First-principles data

We ran ωB97M-V//ωB97X-D3(BJ) on gaseous BH2(tBu) (name: (tert-butyl)borane) and found that its IE_v is 10.34 eV.

When the removal of one surface atom as GeCl4(g) on initially bare Si0.5Ge0.5(100), with buckled dimers (p(2×2)), after adsorbing 6.5 HCl per nm² (surface area of 1.23 nm² per cell) is calculated with rev-vdW-DF2//r2SCAN+rVV10 (remark: not checked against measurements; a rebuilt layer, which a real surface needn't reach; an upper bound; one random arrangement of the alloy), the minimum removal energy over the sites sampled, any ligands coming from the surface is 4.48 eV.

When the reaction NH3* + Cl* → NH2* + HCl* on Ni/Si-terminated NiSi(111) is calculated with rev-vdW-DF2 (remark: not checked against measurements), the reaction energy with each species adsorbed separately is 1.41 eV.

We ran RPBE on r2SCAN+rVV10 geometries on ferroelectric t-PbZr$_{0.5}$Ti$_{0.5}$O$_3$(001) (P4mm) between (001)-oriented silver plates with no voltage across them (17 cation planes thick, ending in (Zr,Ti)O2, ordered alloy, fcc Ag strained to fit the film, abrupt single-domain model) (remark: the same calculation in HSE06 missed its lab check; sensitive to the k-mesh; a band edge is near the Fermi level in r2SCAN+rVV10, so carriers may spill into the film) and found that its E$_C$ − E$_F$ at the interface that the polarisation points away from is 1.65 eV, its E$_C$ − E$_F$ at the interface that the polarisation points towards is 0.12 eV, its p-type SBH (polarization away from the interface) is 0.86 eV and its φ$_{Bp}$ at the interface where P points from the film into the electrode is 2.38 eV.

We ran scalar-relativistic r2SCAN on an isolated neutral Na–Co atom pair (most stable electronic state found) and found that its energy of the next electron configuration found above the lowest at 1.8 Å separation is 0.37 eV, its energy of the next electron configuration found above the lowest at 2 Å separation is 0.21 eV and its energy of the next electron configuration found above the lowest at 2.2 Å separation is 0.12 eV.

When the reaction Ru(C6H6)(chd) → C12H13Ru* + H* (by C-H scission; Ru(C6H6)(chd) = (benzene)(1,3-cyclohexadiene)ruthenium) on clean ruthenium (0001) surface (A = 1.01 nm² per cell) is calculated with r2SCAN+rVV10 (remark: not checked against measurements), the reaction energy from the separated reactants to the adsorbed products, with the surface annealed is -3.63 eV.

We ran HSE06 on r2SCAN geometries on an O atom (bonded to 1 Ga and 2 Zn; 2.74 Å from the defect) at an O vacancy holding one H (charge -1; as H on metal; the missing O was bonded to 1 In, 1 Ga and 1 Zn; nearest metals Ga at 1.8 Å, Zn at 2.1 Å, In at 2.6 Å, Zn at 2.7 Å and Zn at 3.3 Å) in InGaZnO$_4$ (amorphous) (remark: such values missed their lab check; a learned potential made the glass; it may ionize in a larger cell; metals trap two of the electrons, and in HSE06 such forms are almost never as stable as charge +1; includes a lasting rearrangement of the glass) and found that its ¹⁷O quadrupole coupling constant (C_Q) is 2.98 MHz.

When MoO2Cl2 adsorbed on a full inhibitor layer of dichlorodimethylsilane (bound by SiMe2Cl2 → SiC2H6* + 2 Cl*; 2.0 per nm²) on bare W(110) (1.48 nm² cell, gas at 10 Pa) is calculated with transition-state theory on optB88-vdW//r2SCAN+rVV10 (remark: not checked against measurements; the inhibitors move aside, over an unknown barrier; with estimated vibrations), the log₁₀ of the equilibrium fractional surface coverage of the undissociated molecule at 400 °C, reactions excluded is 0.0.

When the reaction Ta(NH2)I* → Ta(NH2)* + I* on N-terminated ε-TaN(10-11) is calculated with RPBE//rev-vdW-DF2, the transition-state energy relative to the adsorbed reactant is 0.39 eV.

We ran PW6B95-D3(BJ)//ωB97X-D3(BJ) on the gas-phase ligand exchange Ru(CH3)Cp(CO)2 + AlH3 → RuH(CH3)(CO)2 + AlH2Cp (remark: not checked against measurements) and found that its reaction enthalpy ΔH$_r$ (298 K) is 135.2 kJ/mol.

We ran RPBE//r2SCAN+rVV10 on the reaction H(g) → H(surface) on H adsorbed on clean Ni(100), coverage 1.0 nm⁻² (surface area of 0.96 nm² per cell) (remark: r2SCAN+rVV10 missed its lab check) and found that its cumulative average reaction energy up to this coverage, starting from zero is -2.64 eV.

When a Ca dopant on an In site (Ca$_{In}$) in InP (q = -1, n$_{def}$ = 1 × 10²⁰ cm⁻³, no scattering by free carriers) is calculated with r2SCAN + T-matrix and Boltzmann transport (remark: this method missed its lab check on dopants that give free carriers; the defect's scattering is probably a little low), the relative decrease in lattice thermal conductivity κ$_L$ at 300 K is 66 % and the thermal resistivity increment ΔW (300 K) is 30 m K/kW.